According to rev-vdW-DF2, solid Ti(C5H5)(NMe2)2Cl (molecular crystal, SG P21/c, 4 f.u./primitive cell) has a mean Ti-Cl bond length of 2.348 Å, a mean Ti-N bond length of 1.909 Å, a mean Ti-C bond length of 2.383 Å, a closest approach of chlorine and hydrogen atoms in different molecules of 2.60 Å, a min. intermol. H-H dist. of 2.13 Å and a closest approach of carbon and hydrogen atoms in different molecules of 2.71 Å. According to rev-vdW-DF2, solid Ti(C5H5)2(OMe)Cl (molecular crystal, space group 61 (Pbca), unit cell of 8 formula units) has a mean Ti-Cl bond length of 2.422 Å, a mean Ti-O bond length of 1.850 Å, a mean Ti-C bond length of 2.411 Å, a closest approach of chlorine and hydrogen atoms in different molecules of 2.70 Å, a closest approach of carbon and hydrogen atoms in different molecules of 2.67 Å and a min. intermol. C-C dist. of 3.26 Å. At the rev-vdW-DF2 level, solid Ti(C14H19)Cl3 (C14H19 has SMILES CC1=C(C)C(C)c2c1c(C)[c-](C)c2C) (molecular crystal, P212121, Z = 4 (primitive cell)) shows a mean Ti-Cl bond length of 2.254 Å, a mean Ti-C bond length of 2.357 Å, a closest approach of carbon and hydrogen atoms in different molecules of 2.70 Å, a min. intermol. H-H dist. of 2.17 Å, a closest approach of chlorine and hydrogen atoms in different molecules of 2.87 Å and a closest approach of titanium and carbon atoms in different molecules of 4.37 Å. At the rev-vdW-DF2 level, solid Ti(hmds)2Cl2 (molecular crystal, P212121, Z = 4 (primitive cell)) shows a mean Ti-Cl bond length of 2.247 Å, a mean Ti-N bond length of 1.887 Å, a min. intermol. H-H dist. of 2.11 Å, a closest approach of chlorine and hydrogen atoms in different molecules of 2.82 Å and a closest approach of silicon and hydrogen atoms in different molecules of 3.29 Å. According to rev-vdW-DF2, solid Ti(C11H19NSi)Cl2 (C11H19NSi has SMILES CC(C)(C)[N-][Si](C)(C)c1ccc[cH-]1) (molecular crystal, P$\bar{1}$, Z = 2 (primitive cell), ordered model of the disordered structure) has a mean Ti-Cl bond length of 2.277 Å, a mean Ti-N bond length of 1.920 Å, a mean Ti-C bond length of 2.363 Å, a closest approach of chlorine and hydrogen atoms in different molecules of 2.71 Å, a min. intermol. C-C dist. of 3.36 Å and a min. intermol. H-H dist. of 2.23 Å.